Formula	Symmetry	Case	Method	Remark	γ$_{surf}$ [J m⁻²]
zircon-type EuCrO$_4$ (110)	-	film 10.3 angstroms in thickness	PBEsol	-	0.55
HgZn3STe3	Amm2	(010) surface, 17.0 Å film	PBEsol	-	0.35
CrIr$_2$ (10-10)	P-62m	film 6.2 angstroms in thickness	PBEsol+SOC	-	2.94
MgCd$_2$S$_3$ (100)	Cmc2$_1$	film 6.1 angstroms in thickness	r2SCAN	-	0.49
Cs2HfCl4Br2	C2/m	(110) surface, 12.7 Å film	HSE06	-	0.09
TiPo (10-10)	P6$_3$/mmc	film 12.9 angstroms in thickness	LDA	-	0.56
Co3Ga2Al2	R-3m	(0001) surface, 6.4 Å film	PET-OMat-S (machine-learned potential)	-	1.24
BaGa$_3$Al (100)	I4mm	film 9.1 angstroms in thickness	N12	doubtful: it includes the strain energy of another functional's geometry	0.84